Simulation summary

formula  symmetry  method  result  observed
CsY₃₀N₃₀  Fmmm  r2SCAN+rVV10  density ρ 5.25 g/cm^3; formation energy with respect to competing phases 85 meV atom⁻¹; cohesive energy per atom 6.43 eV atom⁻¹; density of states at the Fermi level 0.08 per eV per atom  -
Ni₁₇Al₁₂Si₂₀  I4̄3m  DFT-r2SCAN  density ρ 4.80 g/cm^3; formation energy with respect to competing phases 11 meV atom⁻¹; cohesive energy per atom 4.90 eV atom⁻¹; density of states at the Fermi level 0.27 per eV per atom  -
La₉C₅₆  C2/m  r2SCAN+rVV10  density ρ 4.43 g/cm^3; formation energy with respect to competing phases 14 meV atom⁻¹; cohesive energy per atom 7.38 eV atom⁻¹; density of states at the Fermi level 0.22 per eV per atom  -
Tl₂Cu₇Sn₂O₁₂  C2/m  r2SCAN+U+rVV10  density ρ 6.59 g/cm^3  -
As₄S₃  R3m  r2SCAN+rVV10  density ρ 3.63 g/cm^3; formation energy with respect to competing phases 15 meV atom⁻¹; cohesive energy per atom 3.19 eV atom⁻¹  As4S3 (α-dimorphite, Pnma): density = 3.57 g/cm³ (X-ray density, X-ray diffraction)
Ni₈PdPt₃Ir₄O₃₂  Pmm2  DFT-r2SCAN  density ρ 8.53 g/cm^3; formation energy with respect to competing phases 29 meV atom⁻¹; cohesive energy per atom 4.53 eV atom⁻¹; density of states at the Fermi level 0.41 per eV per atom  -
AgBiI₄  P2/c  r2SCAN+D4  density ρ 5.91 g/cm^3; formation energy with respect to competing phases 6 meV atom⁻¹  -
Sr₄AgO₆  P1̄  DFT-r2SCAN  density ρ 5.43 g/cm^3; formation energy with respect to competing phases 52 meV atom⁻¹; cohesive energy per atom 4.68 eV atom⁻¹  -